Relaxed structures from a DFT study of SiH3N(CH3)2 adsorbed on Co/Si-terminated CoSi(100) precovered with 2.6 acac per nm²

They can include metastable forms and reference structures, such as a clean host or a free molecule. Learned potentials proposed many of the starting structures, and made any amorphous part.

A slab (C22Co64H37NO8Si65), relaxed in rev-vdW-DF2 with the first 64 atoms held:
197
Lattice="12.4992 0 0 0 12.4992 0 0 0 27.5" pbc="T T F"
Co 0 2.219 6
Co 6.25 2.219 6
Co 3.125 5.344 6
Co 9.374 5.344 6
Co 0 8.469 6
Co 6.25 8.469 6
Co 3.125 11.594 6
Co 9.374 11.594 6
Si 0.983 0 6.055
Si 7.232 0 6.055
Si 4.107 3.125 6.055
Si 10.357 3.125 6.055
Si 0.983 6.25 6.055
Si 7.232 6.25 6.055
Si 4.107 9.374 6.055
Si 10.357 9.374 6.055
Si 4.687 0.58 6.874
Si 10.937 0.58 6.874
Co 2.468 1.562 6.929
Co 8.718 1.562 6.929
Si 1.562 3.704 6.874
Si 7.812 3.704 6.874
Co 5.593 4.687 6.929
Co 11.842 4.687 6.929
Si 4.687 6.829 6.874
Si 10.937 6.829 6.874
Co 2.468 7.812 6.929
Co 8.718 7.812 6.929
Si 1.562 9.954 6.874
Si 7.812 9.954 6.874
Co 5.593 10.937 6.929
Co 11.842 10.937 6.929
Co 4.687 2.468 8.21
Co 10.937 2.468 8.21
Co 1.562 5.593 8.21
Co 7.812 5.593 8.21
Co 4.687 8.718 8.21
Co 10.937 8.718 8.21
Co 1.562 11.842 8.21
Co 7.812 11.842 8.21
Si 0.58 1.562 8.264
Si 6.829 1.562 8.264
Si 3.704 4.687 8.264
Si 9.954 4.687 8.264
Si 0.58 7.812 8.264
Si 6.829 7.812 8.264
Si 3.704 10.937 8.264
Si 9.954 10.937 8.264
Co 5.344 0 9.138
Co 11.594 0 9.138
Si 3.125 0.983 9.084
Si 9.374 0.983 9.084
Co 2.219 3.125 9.138
Co 8.469 3.125 9.138
Si 0 4.107 9.084
Si 6.25 4.107 9.084
Co 5.344 6.25 9.138
Co 11.594 6.25 9.138
Si 3.125 7.232 9.084
Si 9.374 7.232 9.084
Co 2.219 9.374 9.138
Co 8.469 9.374 9.138
Si 0 10.357 9.084
Si 6.25 10.357 9.084
Co 0.022 2.223 10.411
Co 6.268 2.206 10.424
Co 9.39 5.346 10.42
Co 3.152 5.37 10.43
Co 0.013 8.452 10.418
Co 3.133 11.605 10.413
Co 9.383 11.595 10.411
Si 0.983 0.022 10.457
Si 4.115 3.121 10.482
Si 10.362 3.122 10.472
Si 7.233 6.248 10.491
Si 0.988 6.256 10.504
Co 6.246 8.476 10.451
Si 10.353 9.353 10.49
Si 7.229 12.494 10.488
Si 4.106 9.348 10.554
Si 4.687 0.566 11.322
Si 10.957 0.56 11.283
Co 8.745 1.542 11.322
Co 2.473 1.567 11.345
Si 1.578 3.687 11.299
Si 7.837 3.663 11.31
Co 11.859 4.64 11.301
Co 5.614 4.651 11.331
Si 10.937 6.811 11.285
Co 8.709 7.791 11.35
Si 1.549 9.944 11.283
Si 7.854 9.938 11.297
Co 11.835 10.898 11.276
Si 4.733 6.834 11.351
Co 2.499 7.796 11.406
Co 5.578 10.929 11.421
Co 1.54 11.889 12.53
Co 4.713 2.427 12.578
Co 11.004 2.473 12.571
Co 1.578 5.546 12.587
Co 7.839 5.544 12.575
Co 10.964 8.703 12.601
Co 7.835 11.847 12.592
Si 3.718 4.669 12.744
Si 3.629 11.027 12.687
Si 6.834 1.505 12.798
Si 9.963 4.666 12.802
Si 9.982 10.907 12.819
Si 0.618 1.572 12.857
Si 6.87 7.724 12.884
Si 0.6 7.815 12.869
Co 4.705 8.709 12.863
Co 11.603 6.191 13.327
Si 9.493 0.875 13.425
Si 0.061 10.326 13.427
Co 11.589 12.438 13.382
Co 8.526 2.954 13.477
Co 2.324 3.052 13.522
Si 0.034 4.023 13.537
Si 6.368 3.972 13.532
Co 5.354 6.084 13.475
Co 8.522 9.29 13.485
Co 2.197 9.411 13.453
Si 6.44 10.246 13.454
Si 3.102 0.879 13.646
Si 3.185 7.045 13.555
Si 9.438 7.102 13.577
Co 5.237 12.461 13.661
H 3.284 3.093 14.709
C 4.694 9.358 14.905
O 5.486 10.613 14.85
H 8.08 9.278 15.147
O 2.765 7.245 15.203
C 3.261 9.623 15.197
O 2.467 0.483 15.267
C 2.322 8.567 15.349
O 5.591 0.787 15.44
O 8.633 3.399 15.363
O 5.072 5.789 15.403
O 9.307 6.936 15.379
C 6.312 3.806 15.529
N 12.406 3.813 15.514
H 12.199 1.698 15.592
H 6.005 2.747 15.649
Si 1.768 3.658 15.574
C 9.156 9.28 15.574
H 12.341 5.912 15.731
H 3.036 10.579 15.676
H 7.774 11.609 15.743
H 10.678 2.615 15.803
H 6.364 8.204 15.75
H 0.299 8.078 15.871
C 11.748 2.595 16.042
C 7.697 3.895 16.034
H 10.776 5.076 16.004
C 5.362 8.569 16.026
C 5.345 4.778 16.087
H 2.162 5.012 16.053
C 9.555 8.045 16.067
C 11.861 5.018 16.166
C 9.637 10.53 16.169
H 9.152 0.12 16.312
H 4.747 7.713 16.312
C 1.145 8.653 16.275
H 0.8 9.682 16.426
C 8.65 11.644 16.404
C 2.727 0.162 16.5
O 10.816 10.664 16.522
C 5.222 0.636 16.649
H 0.729 11.865 16.631
H 1.933 2.746 16.761
H 5.463 9.256 16.887
C 3.961 0.215 17.134
H 11.891 2.555 17.136
H 7.19 1.297 17.254
C 8.033 4.577 17.324
H 12.079 4.997 17.25
H 7.65 5.611 17.302
H 11.252 7.469 17.25
H 1.42 8.215 17.254
C 1.501 12.286 17.29
H 4.159 3.615 17.445
C 4.671 4.592 17.414
C 10.221 7.828 17.389
H 8.304 11.537 17.447
H 9.118 4.595 17.471
H 3.941 5.392 17.586
C 6.239 1.007 17.713
H 1.074 0.693 17.751
H 9.675 7.043 17.936
H 10.259 8.745 17.984
H 1.737 11.576 18.094
H 3.926 0.01 18.206
H 7.557 4.064 18.175
H 5.41 4.584 18.232
H 5.858 1.833 18.335
H 6.411 0.153 18.386

A slab (C22Co64H37NO8Si65), relaxed in rev-vdW-DF2 with the first 64 atoms held:
197
Lattice="12.4992 0 0 0 12.4992 0 0 0 27.5" pbc="T T F"
Co 0 2.219 6
Co 6.25 2.219 6
Co 3.125 5.344 6
Co 9.374 5.344 6
Co 0 8.469 6
Co 6.25 8.469 6
Co 3.125 11.594 6
Co 9.374 11.594 6
Si 0.983 0 6.055
Si 7.232 0 6.055
Si 4.107 3.125 6.055
Si 10.357 3.125 6.055
Si 0.983 6.25 6.055
Si 7.232 6.25 6.055
Si 4.107 9.374 6.055
Si 10.357 9.374 6.055
Si 4.687 0.58 6.874
Si 10.937 0.58 6.874
Co 2.468 1.562 6.929
Co 8.718 1.562 6.929
Si 1.562 3.704 6.874
Si 7.812 3.704 6.874
Co 5.593 4.687 6.929
Co 11.842 4.687 6.929
Si 4.687 6.829 6.874
Si 10.937 6.829 6.874
Co 2.468 7.812 6.929
Co 8.718 7.812 6.929
Si 1.562 9.954 6.874
Si 7.812 9.954 6.874
Co 5.593 10.937 6.929
Co 11.842 10.937 6.929
Co 4.687 2.468 8.21
Co 10.937 2.468 8.21
Co 1.562 5.593 8.21
Co 7.812 5.593 8.21
Co 4.687 8.718 8.21
Co 10.937 8.718 8.21
Co 1.562 11.842 8.21
Co 7.812 11.842 8.21
Si 0.58 1.562 8.264
Si 6.829 1.562 8.264
Si 3.704 4.687 8.264
Si 9.954 4.687 8.264
Si 0.58 7.812 8.264
Si 6.829 7.812 8.264
Si 3.704 10.937 8.264
Si 9.954 10.937 8.264
Co 5.344 0 9.138
Co 11.594 0 9.138
Si 3.125 0.983 9.084
Si 9.374 0.983 9.084
Co 2.219 3.125 9.138
Co 8.469 3.125 9.138
Si 0 4.107 9.084
Si 6.25 4.107 9.084
Co 5.344 6.25 9.138
Co 11.594 6.25 9.138
Si 3.125 7.232 9.084
Si 9.374 7.232 9.084
Co 2.219 9.374 9.138
Co 8.469 9.374 9.138
Si 0 10.357 9.084
Si 6.25 10.357 9.084
Co 0.005 2.22 10.412
Co 6.269 2.22 10.42
Co 3.14 5.36 10.421
Co 9.387 5.356 10.417
Co 0.013 8.459 10.422
Co 6.244 8.457 10.432
Co 3.145 11.604 10.402
Co 9.398 11.615 10.419
Si 0.988 0.011 10.457
Si 7.241 0.005 10.484
Si 4.105 3.126 10.497
Si 10.348 3.125 10.507
Si 0.978 6.249 10.501
Si 7.233 6.247 10.499
Si 4.101 9.334 10.542
Si 10.356 9.358 10.499
Si 4.712 0.579 11.264
Si 10.951 0.568 11.299
Si 1.568 3.672 11.314
Si 7.824 3.693 11.323
Co 5.599 4.647 11.299
Co 11.839 4.645 11.31
Si 4.697 6.825 11.304
Si 10.936 6.812 11.298
Co 8.733 7.79 11.346
Si 1.57 9.935 11.29
Si 7.846 9.929 11.306
Co 5.609 10.85 11.35
Co 11.845 10.899 11.29
Co 2.494 1.546 11.356
Co 8.736 1.561 11.387
Co 2.489 7.783 11.392
Co 1.594 11.865 12.507
Co 7.867 11.856 12.545
Co 4.726 2.495 12.614
Co 10.969 2.471 12.621
Co 1.574 5.534 12.567
Co 7.85 5.578 12.584
Co 10.987 8.717 12.621
Si 0.584 1.563 12.742
Si 3.688 11.004 12.709
Si 6.85 1.577 12.799
Si 6.886 7.78 12.841
Co 4.711 8.677 12.824
Si 9.988 10.939 12.838
Si 3.709 4.614 12.886
Si 9.968 4.663 12.894
Si 0.62 7.813 12.865
Co 5.349 6.171 13.338
Co 11.62 6.197 13.339
Co 5.393 12.461 13.28
Si 0.11 10.319 13.424
Co 11.659 12.425 13.382
Co 2.163 2.989 13.524
Co 8.406 3.059 13.55
Si 3.184 6.99 13.537
Co 8.522 9.292 13.45
Co 2.242 9.386 13.475
Si 6.416 10.326 13.496
Si 3.322 0.877 13.569
Si 9.564 0.878 13.623
Si 0.055 4.057 13.584
Si 6.298 4.066 13.557
Si 9.482 7.141 13.628
C 4.813 9.142 14.933
O 5.649 10.303 15.021
H 0.242 0.294 15.244
O 2.789 0.818 15.209
C 1.794 1.811 15.187
C 8.104 1.949 15.246
O 2.723 7.173 15.193
C 3.402 9.494 15.222
O 9.167 1.027 15.295
O 8.472 9.799 15.32
H 6.698 0.314 15.398
O 6.221 4.239 15.405
O 9.164 6.979 15.365
C 2.376 8.527 15.363
O 0.105 4.211 15.46
C 2.235 3.151 15.577
C 8.422 3.341 15.606
H 6.524 8 15.603
H 3.238 10.491 15.646
C 0.514 1.237 15.771
H 5.96 1.902 15.77
H 12.157 1.919 15.754
H 4.976 7.096 15.752
C 5.453 8.084 15.834
C 6.873 1.303 15.852
H 3.235 3.225 16.016
C 1.272 4.087 16.029
C 7.364 4.194 16.032
H 0.317 8.24 15.969
H 9.404 3.507 16.062
H 11.658 6.208 16.062
C 1.234 8.733 16.321
C 9.948 7.412 16.355
C 9.013 9.734 16.452
H 1.029 9.805 16.453
H 4.715 12.088 16.701
H 0.732 0.945 16.815
H 1.863 5.966 16.775
H 7.094 1.128 16.922
H 7.439 6.132 16.907
C 10.924 6.413 16.864
H 5.359 8.424 16.885
C 9.86 8.666 16.899
H 9.142 11.811 16.943
H 10.44 5.446 17.067
C 1.57 4.981 17.181
C 7.454 5.078 17.229
H 1.498 8.308 17.308
C 8.735 10.885 17.383
H 7.644 11.022 17.446
H 2.399 4.591 17.784
H 8.356 4.888 17.821
H 0.677 5.114 17.805
H 11.457 6.765 17.756
H 10.445 8.853 17.802
H 2.549 11.848 17.784
Si 3.884 0.012 17.866
H 3.767 1.501 17.907
H 6.561 4.916 17.852
H 9.149 10.728 18.387
H 3.748 10.101 19.304
H 5.535 10.12 19.263
N 4.576 12.036 19.393
H 6.681 12.432 19.526
H 5.602 1.348 19.702
C 4.639 10.615 19.697
C 5.705 0.276 19.93
H 4.669 10.455 20.79
H 5.749 0.167 21.029

A slab (C22Co64H37NO8Si65), relaxed in rev-vdW-DF2 with the first 64 atoms held:
197
Lattice="12.4992 0 0 0 12.4992 0 0 0 27.5" pbc="T T F"
Co 0 2.219 6
Co 6.25 2.219 6
Co 3.125 5.344 6
Co 9.374 5.344 6
Co 0 8.469 6
Co 6.25 8.469 6
Co 3.125 11.594 6
Co 9.374 11.594 6
Si 0.983 0 6.055
Si 7.232 0 6.055
Si 4.107 3.125 6.055
Si 10.357 3.125 6.055
Si 0.983 6.25 6.055
Si 7.232 6.25 6.055
Si 4.107 9.374 6.055
Si 10.357 9.374 6.055
Si 4.687 0.58 6.874
Si 10.937 0.58 6.874
Co 2.468 1.562 6.929
Co 8.718 1.562 6.929
Si 1.562 3.704 6.874
Si 7.812 3.704 6.874
Co 5.593 4.687 6.929
Co 11.842 4.687 6.929
Si 4.687 6.829 6.874
Si 10.937 6.829 6.874
Co 2.468 7.812 6.929
Co 8.718 7.812 6.929
Si 1.562 9.954 6.874
Si 7.812 9.954 6.874
Co 5.593 10.937 6.929
Co 11.842 10.937 6.929
Co 4.687 2.468 8.21
Co 10.937 2.468 8.21
Co 1.562 5.593 8.21
Co 7.812 5.593 8.21
Co 4.687 8.718 8.21
Co 10.937 8.718 8.21
Co 1.562 11.842 8.21
Co 7.812 11.842 8.21
Si 0.58 1.562 8.264
Si 6.829 1.562 8.264
Si 3.704 4.687 8.264
Si 9.954 4.687 8.264
Si 0.58 7.812 8.264
Si 6.829 7.812 8.264
Si 3.704 10.937 8.264
Si 9.954 10.937 8.264
Co 5.344 0 9.138
Co 11.594 0 9.138
Si 3.125 0.983 9.084
Si 9.374 0.983 9.084
Co 2.219 3.125 9.138
Co 8.469 3.125 9.138
Si 0 4.107 9.084
Si 6.25 4.107 9.084
Co 5.344 6.25 9.138
Co 11.594 6.25 9.138
Si 3.125 7.232 9.084
Si 9.374 7.232 9.084
Co 2.219 9.374 9.138
Co 8.469 9.374 9.138
Si 0 10.357 9.084
Si 6.25 10.357 9.084
Co 0.021 2.234 10.425
Co 6.26 2.228 10.409
Co 3.136 5.34 10.416
Co 9.388 5.339 10.42
Co 0.016 8.478 10.416
Co 6.27 8.483 10.427
Co 3.142 11.592 10.424
Co 9.372 11.587 10.435
Si 4.113 3.14 10.471
Si 10.358 3.123 10.49
Si 0.972 6.237 10.497
Si 7.234 6.24 10.492
Si 4.109 9.388 10.478
Si 10.361 9.372 10.491
Si 0.982 12.484 10.498
Si 7.228 12.468 10.545
Si 4.704 0.575 11.298
Si 10.971 0.552 11.317
Co 2.478 1.522 11.301
Si 1.583 3.682 11.304
Si 7.812 3.708 11.279
Co 5.609 4.684 11.34
Si 4.706 6.798 11.313
Si 10.95 6.808 11.316
Co 2.464 7.771 11.284
Co 8.731 7.767 11.291
Si 1.568 9.933 11.299
Si 7.832 9.958 11.296
Co 11.859 10.913 11.346
Co 8.731 1.483 11.364
Co 11.857 4.673 11.38
Co 5.619 10.919 11.381
Co 4.703 8.702 12.542
Co 4.714 2.519 12.554
Co 10.984 2.478 12.561
Co 1.593 5.574 12.609
Co 7.843 5.624 12.626
Co 10.97 8.695 12.571
Co 1.609 11.822 12.62
Si 6.801 1.648 12.72
Si 0.602 1.547 12.833
Si 3.734 4.665 12.825
Si 9.966 4.696 12.798
Si 6.845 7.761 12.799
Si 10.011 10.905 12.838
Co 7.84 11.803 12.827
Si 0.584 7.781 12.87
Si 3.741 10.935 12.859
Co 8.484 3.104 13.294
Co 8.485 9.291 13.331
Si 3.24 0.923 13.419
Co 2.272 3.033 13.397
Si 3.174 7.169 13.397
Co 2.259 9.291 13.361
Co 5.365 0.006 13.475
Si 9.535 0.961 13.515
Co 5.335 6.15 13.508
Co 11.535 6.173 13.536
Si 6.321 10.114 13.518
Co 11.644 12.399 13.476
Si 0.172 3.988 13.609
Si 9.431 7.181 13.555
Si 0.097 10.235 13.602
Si 6.372 4.05 13.658
C 7.934 12.252 14.93
O 8.755 0.931 15.039
C 6.518 0.079 15.226
C 11.263 5.074 15.249
O 5.865 10.251 15.169
O 12.329 4.155 15.296
O 12.328 10.022 15.343
O 11.667 0.308 15.379
H 9.86 3.443 15.407
H 2.516 3.513 15.427
O 6.099 3.637 15.374
O 5.444 6.626 15.375
O 9.37 7.373 15.408
C 5.51 11.593 15.365
H 6.33 1.072 15.643
C 11.574 6.472 15.581
H 9.662 11.133 15.6
H 2.354 9.132 15.724
H 8.127 10.201 15.72
H 9.136 5.037 15.808
C 8.587 11.195 15.822
C 10.043 4.428 15.87
H 3.446 11.301 15.933
H 3.872 2.51 16.032
H 2.464 6.009 15.996
H 0.058 6.649 16.023
C 10.521 7.328 16.018
C 2.911 2.97 16.32
C 0.728 10.405 16.254
C 4.366 11.755 16.325
C 12.307 0.223 16.458
H 4.172 0.318 16.529
C 6.655 4.043 16.507
C 6.075 6.518 16.461
H 2.188 2.168 16.566
C 1.731 9.36 16.623
H 8.004 2.394 16.721
C 0.703 11.653 16.819
H 12.26 2.315 16.929
H 10.283 4.246 16.935
H 1.228 8.415 16.881
H 10.561 9.264 16.902
H 8.477 11.515 16.879
C 6.688 5.336 16.979
H 7.142 8.266 17.037
H 5.385 8.47 17.026
C 10.638 8.21 17.213
C 7.254 2.935 17.321
C 6.187 7.772 17.293
H 4.621 11.252 17.277
C 12.086 1.351 17.436
N 3.096 3.905 17.414
Si 2.507 5.523 17.406
H 2.395 9.667 17.44
H 6.474 2.201 17.583
H 11.027 1.34 17.743
H 1.373 11.836 17.661
H 11.578 8.053 17.755
H 7.18 5.462 17.944
H 9.789 8.004 17.886
H 1.136 5.711 18.007
H 7.711 3.308 18.247
H 3.432 6.353 18.243
H 0.219 1.269 18.33
H 6.185 7.558 18.37
H 4.413 2.651 18.486
C 3.508 3.265 18.649
H 2.724 2.597 19.061
H 3.749 4.019 19.413

A slab (C22Co64H37NO8Si65), relaxed in rev-vdW-DF2 with the first 64 atoms held:
197
Lattice="12.4992 0 0 0 12.4992 0 0 0 27.5" pbc="T T F"
Co 0 2.219 6
Co 6.25 2.219 6
Co 3.125 5.344 6
Co 9.374 5.344 6
Co 0 8.469 6
Co 6.25 8.469 6
Co 3.125 11.594 6
Co 9.374 11.594 6
Si 0.983 0 6.055
Si 7.232 0 6.055
Si 4.107 3.125 6.055
Si 10.357 3.125 6.055
Si 0.983 6.25 6.055
Si 7.232 6.25 6.055
Si 4.107 9.374 6.055
Si 10.357 9.374 6.055
Si 4.687 0.58 6.874
Si 10.937 0.58 6.874
Co 2.468 1.562 6.929
Co 8.718 1.562 6.929
Si 1.562 3.704 6.874
Si 7.812 3.704 6.874
Co 5.593 4.687 6.929
Co 11.842 4.687 6.929
Si 4.687 6.829 6.874
Si 10.937 6.829 6.874
Co 2.468 7.812 6.929
Co 8.718 7.812 6.929
Si 1.562 9.954 6.874
Si 7.812 9.954 6.874
Co 5.593 10.937 6.929
Co 11.842 10.937 6.929
Co 4.687 2.468 8.21
Co 10.937 2.468 8.21
Co 1.562 5.593 8.21
Co 7.812 5.593 8.21
Co 4.687 8.718 8.21
Co 10.937 8.718 8.21
Co 1.562 11.842 8.21
Co 7.812 11.842 8.21
Si 0.58 1.562 8.264
Si 6.829 1.562 8.264
Si 3.704 4.687 8.264
Si 9.954 4.687 8.264
Si 0.58 7.812 8.264
Si 6.829 7.812 8.264
Si 3.704 10.937 8.264
Si 9.954 10.937 8.264
Co 5.344 0 9.138
Co 11.594 0 9.138
Si 3.125 0.983 9.084
Si 9.374 0.983 9.084
Co 2.219 3.125 9.138
Co 8.469 3.125 9.138
Si 0 4.107 9.084
Si 6.25 4.107 9.084
Co 5.344 6.25 9.138
Co 11.594 6.25 9.138
Si 3.125 7.232 9.084
Si 9.374 7.232 9.084
Co 2.219 9.374 9.138
Co 8.469 9.374 9.138
Si 0 10.357 9.084
Si 6.25 10.357 9.084
Co 0.005 2.22 10.413
Co 6.271 2.221 10.419
Co 3.14 5.361 10.422
Co 9.387 5.356 10.418
Co 0.013 8.458 10.422
Co 6.244 8.457 10.433
Co 3.143 11.604 10.402
Co 9.4 11.614 10.418
Si 0.988 0.012 10.458
Si 7.242 0.004 10.481
Si 4.105 3.128 10.493
Si 10.348 3.125 10.509
Si 0.978 6.25 10.502
Si 7.233 6.247 10.501
Si 4.101 9.334 10.543
Si 10.356 9.357 10.499
Si 4.711 0.579 11.261
Si 10.952 0.568 11.299
Si 1.567 3.673 11.314
Si 7.825 3.694 11.324
Co 5.599 4.649 11.297
Co 11.839 4.644 11.312
Si 4.697 6.828 11.305
Si 10.936 6.811 11.3
Co 8.733 7.79 11.349
Si 1.57 9.936 11.289
Si 7.845 9.928 11.307
Co 5.609 10.85 11.349
Co 11.846 10.897 11.289
Co 2.492 1.547 11.355
Co 8.739 1.56 11.386
Co 2.49 7.784 11.393
Co 1.594 11.867 12.511
Co 7.867 11.855 12.54
Co 4.726 2.496 12.605
Co 10.971 2.471 12.627
Co 1.575 5.535 12.568
Co 7.849 5.577 12.587
Co 10.987 8.716 12.622
Si 3.688 11.006 12.707
Si 0.585 1.562 12.75
Si 6.849 1.58 12.788
Si 6.885 7.781 12.845
Co 4.713 8.684 12.827
Si 9.987 10.938 12.834
Si 3.71 4.617 12.881
Si 9.967 4.661 12.9
Si 0.62 7.812 12.866
Co 5.349 6.173 13.338
Co 11.621 6.195 13.342
Co 5.397 12.462 13.274
Si 0.11 10.318 13.423
Co 11.656 12.423 13.378
Co 2.169 2.989 13.522
Si 3.186 6.995 13.54
Co 8.52 9.295 13.455
Co 2.242 9.386 13.473
Si 6.415 10.329 13.501
Si 3.329 0.879 13.567
Si 9.562 0.873 13.619
Co 8.401 3.056 13.551
Si 0.06 4.055 13.586
Si 6.292 4.064 13.556
Si 9.482 7.142 13.627
C 4.811 9.161 14.937
O 5.641 10.328 15.028
O 2.844 0.836 15.219
C 1.84 1.819 15.202
C 8.077 1.925 15.236
O 2.727 7.183 15.197
C 3.397 9.508 15.22
H 0.296 0.298 15.271
O 9.144 1.007 15.286
O 8.485 9.812 15.327
H 6.675 0.281 15.351
O 6.199 4.219 15.404
O 9.16 6.987 15.365
C 2.375 8.536 15.363
O 0.121 4.207 15.47
C 2.265 3.173 15.565
C 8.394 3.309 15.62
H 6.526 8.026 15.607
H 3.231 10.506 15.641
H 5.926 1.866 15.721
C 0.574 1.235 15.802
C 6.839 1.268 15.816
H 12.213 1.913 15.807
H 4.981 7.116 15.755
C 5.455 8.106 15.838
H 3.272 3.275 15.982
C 1.292 4.095 16.03
C 7.342 4.172 16.034
H 11.654 6.195 16.049
H 0.318 8.241 15.972
H 9.374 3.466 16.085
C 9.955 7.413 16.349
C 1.233 8.739 16.322
C 9.052 9.749 16.447
H 1.022 9.811 16.448
H 0.814 0.937 16.84
H 1.916 5.961 16.773
H 7.031 1.079 16.887
H 7.449 6.123 16.873
C 10.924 6.403 16.852
H 5.36 8.445 16.889
C 9.889 8.67 16.887
H 9.232 11.827 16.914
H 10.431 5.44 17.052
C 1.59 4.987 17.183
C 7.439 5.075 17.216
H 1.5 8.32 17.31
C 8.819 10.913 17.374
H 7.734 11.074 17.467
H 3.644 1.452 17.61
H 3.68 11.423 17.647
H 11.461 6.748 17.745
H 2.402 4.583 17.802
H 6.538 4.946 17.836
H 8.333 4.879 17.819
H 0.692 5.149 17.792
H 10.487 8.852 17.782
H 4.979 2.588 17.912
C 4.357 1.797 18.372
H 9.258 10.755 18.367
N 5.195 0.692 18.807
H 5.696 10.625 18.836
Si 4.552 11.585 18.841
H 3.792 2.263 19.208
H 6.893 1.857 19.255
C 6.25 1.087 19.721
H 6.887 0.225 19.969
H 3.728 11.274 20.064
H 5.861 1.511 20.671

A slab (C22Co64H37NO8Si65), relaxed in rev-vdW-DF2 with the first 64 atoms held:
197
Lattice="12.4992 0 0 0 12.4992 0 0 0 27.5" pbc="T T F"
Co 0 2.219 6
Co 6.25 2.219 6
Co 3.125 5.344 6
Co 9.374 5.344 6
Co 0 8.469 6
Co 6.25 8.469 6
Co 3.125 11.594 6
Co 9.374 11.594 6
Si 0.983 0 6.055
Si 7.232 0 6.055
Si 4.107 3.125 6.055
Si 10.357 3.125 6.055
Si 0.983 6.25 6.055
Si 7.232 6.25 6.055
Si 4.107 9.374 6.055
Si 10.357 9.374 6.055
Si 4.687 0.58 6.874
Si 10.937 0.58 6.874
Co 2.468 1.562 6.929
Co 8.718 1.562 6.929
Si 1.562 3.704 6.874
Si 7.812 3.704 6.874
Co 5.593 4.687 6.929
Co 11.842 4.687 6.929
Si 4.687 6.829 6.874
Si 10.937 6.829 6.874
Co 2.468 7.812 6.929
Co 8.718 7.812 6.929
Si 1.562 9.954 6.874
Si 7.812 9.954 6.874
Co 5.593 10.937 6.929
Co 11.842 10.937 6.929
Co 4.687 2.468 8.21
Co 10.937 2.468 8.21
Co 1.562 5.593 8.21
Co 7.812 5.593 8.21
Co 4.687 8.718 8.21
Co 10.937 8.718 8.21
Co 1.562 11.842 8.21
Co 7.812 11.842 8.21
Si 0.58 1.562 8.264
Si 6.829 1.562 8.264
Si 3.704 4.687 8.264
Si 9.954 4.687 8.264
Si 0.58 7.812 8.264
Si 6.829 7.812 8.264
Si 3.704 10.937 8.264
Si 9.954 10.937 8.264
Co 5.344 0 9.138
Co 11.594 0 9.138
Si 3.125 0.983 9.084
Si 9.374 0.983 9.084
Co 2.219 3.125 9.138
Co 8.469 3.125 9.138
Si 0 4.107 9.084
Si 6.25 4.107 9.084
Co 5.344 6.25 9.138
Co 11.594 6.25 9.138
Si 3.125 7.232 9.084
Si 9.374 7.232 9.084
Co 2.219 9.374 9.138
Co 8.469 9.374 9.138
Si 0 10.357 9.084
Si 6.25 10.357 9.084
Co 0.005 2.22 10.412
Co 6.269 2.22 10.42
Co 3.14 5.36 10.421
Co 9.387 5.356 10.417
Co 0.013 8.459 10.422
Co 6.244 8.457 10.432
Co 3.144 11.604 10.402
Co 9.398 11.615 10.419
Si 0.988 0.011 10.457
Si 7.241 0.005 10.484
Si 4.105 3.126 10.497
Si 10.347 3.125 10.507
Si 0.978 6.249 10.501
Si 7.233 6.247 10.499
Si 4.101 9.334 10.542
Si 10.356 9.358 10.499
Si 4.712 0.578 11.264
Si 10.951 0.568 11.3
Si 1.568 3.672 11.314
Si 7.824 3.693 11.323
Co 5.599 4.647 11.299
Co 11.839 4.645 11.31
Si 4.697 6.825 11.304
Si 10.936 6.812 11.298
Co 8.733 7.79 11.346
Si 1.57 9.935 11.29
Si 7.846 9.929 11.306
Co 5.609 10.85 11.35
Co 11.845 10.899 11.29
Co 2.494 1.546 11.356
Co 8.736 1.561 11.388
Co 2.489 7.783 11.392
Co 1.594 11.865 12.508
Co 7.867 11.856 12.545
Co 4.726 2.494 12.614
Co 10.969 2.471 12.621
Co 1.574 5.533 12.566
Co 7.85 5.578 12.584
Co 10.987 8.717 12.621
Si 0.584 1.563 12.743
Si 3.688 11.004 12.71
Si 6.85 1.577 12.799
Si 6.886 7.78 12.841
Co 4.71 8.676 12.823
Si 9.988 10.939 12.838
Si 3.709 4.614 12.886
Si 9.968 4.663 12.894
Si 0.62 7.813 12.865
Co 5.349 6.171 13.338
Co 11.621 6.197 13.339
Co 5.393 12.461 13.28
Si 0.11 10.318 13.424
Co 11.659 12.425 13.383
Co 2.163 2.989 13.524
Co 8.406 3.059 13.55
Si 3.184 6.99 13.536
Co 8.522 9.292 13.45
Co 2.242 9.385 13.475
Si 6.416 10.326 13.495
Si 3.322 0.877 13.569
Si 9.563 0.877 13.623
Si 0.055 4.057 13.584
Si 6.298 4.066 13.557
Si 9.483 7.141 13.627
C 4.814 9.14 14.932
O 5.65 10.301 15.021
H 0.243 0.293 15.245
O 2.79 0.819 15.21
C 1.794 1.811 15.187
C 8.103 1.949 15.247
O 2.723 7.172 15.192
C 3.403 9.493 15.221
O 9.165 1.026 15.295
O 8.471 9.798 15.32
H 6.696 0.314 15.398
O 6.221 4.239 15.405
O 9.166 6.979 15.365
C 2.376 8.526 15.363
O 0.105 4.21 15.46
C 2.235 3.151 15.579
C 8.422 3.341 15.607
H 6.525 7.999 15.602
H 3.239 10.49 15.644
C 0.514 1.237 15.771
H 5.958 1.903 15.77
H 12.157 1.918 15.753
H 4.978 7.093 15.75
C 5.454 8.081 15.832
C 6.871 1.303 15.852
H 3.234 3.225 16.018
C 1.272 4.087 16.03
C 7.364 4.195 16.032
H 0.317 8.24 15.97
H 9.404 3.506 16.063
H 11.658 6.206 16.061
C 1.235 8.733 16.321
C 9.949 7.412 16.355
C 9.012 9.733 16.452
H 1.03 9.806 16.451
H 4.711 12.091 16.699
H 0.731 0.946 16.815
H 1.851 5.969 16.777
H 7.091 1.127 16.922
H 7.439 6.133 16.904
C 10.926 6.413 16.863
H 5.359 8.421 16.884
C 9.86 8.665 16.899
H 9.139 11.809 16.943
H 10.441 5.447 17.068
C 1.567 4.981 17.182
C 7.455 5.08 17.227
H 1.499 8.309 17.309
C 8.733 10.883 17.383
H 7.642 11.019 17.447
H 2.528 11.805 17.74
H 2.401 4.596 17.781
H 8.357 4.891 17.819
H 0.676 5.106 17.81
H 11.46 6.766 17.754
H 10.444 8.852 17.802
H 6.561 4.919 17.851
Si 3.86 12.468 17.865
H 3.737 1.456 17.956
H 9.147 10.726 18.387
H 3.7 10.008 19.213
H 5.488 10.024 19.188
N 4.531 11.936 19.383
H 6.637 12.318 19.547
C 4.588 10.505 19.633
H 5.561 1.231 19.767
C 5.658 0.152 19.956
H 4.608 10.302 20.719
H 5.693 0.002 21.05
